First-principles data

Within optB88-vdW//rev-vdW-DF2, Ir(CH2CHCH2)(CO)3* → Ir(CH2CHCH)(CO)3* + H* on Ir(211) already carrying 7.7 × 10¹⁴ O adatoms/cm² (lateral cell area: 1.82 nm²) (remark: the same calculation in rev-vdW-DF2 missed its lab check on clean surfaces' barriers; a lower path, on which other bonds change too, may exist; the path may rise further; only an estimate, as no saddle converged) is found to have a transition-state energy referenced to the vapour-phase reactant of -1.24 eV.
Within RPBE//rev-vdW-DF2, the reaction CoCp(CO)2* → Co(CO)2* + (Cp)* on Si-terminated CoSi2(111) precovered with 6.1 I per nm² (lateral cell area: 1.49 nm²) (remark: the layer rearranges into a higher form than its reference, and a lower one may exist; the search may have missed a lower arrangement of the layer; a lower path may have been missed; only an estimate, as no saddle converged; DFT didn't follow the whole path) is found to have a transition-state energy referenced to the vapour-phase reactant of 3.78 eV.
Within rev-vdW-DF2, the reaction Ru(Me-amd)2(CO)2* → Ru(Me-amd)2(CO)* + CO* on Ru(0001) precovered with 4.4 C2H5 per nm² (1.59 nm² cell, Me-amd: N,N'-dimethylacetamidinate) (remark: this method missed its lab check on clean surfaces' barriers; the barrier may be too high, as the path starts above the reactants' lowest state; the layer rearranges into a higher form than its reference, and a lower one may exist; the search may have missed a lower arrangement of the layer) is found to have a transition-state energy referenced to the vapour-phase reactant of -1.29 eV.
I2* → 2 I* on Ni/Si-terminated NiSi(111) at 13.0 O nm⁻² precoverage (lateral cell area: 1.16 nm²) was studied in RPBE//rev-vdW-DF2 (remark: the layer has a lower arrangement that the search missed; the surface itself rearranges; counts from the reactant's rearranged layer; the top may be too high, as its layer is in a higher form than the reactant's; may include a further rebuilding of the surface; any barrier to entering the layer is left out; only an estimate, as no saddle converged), where its transition-state energy referenced to the vapour-phase reactant equals 0.76 eV.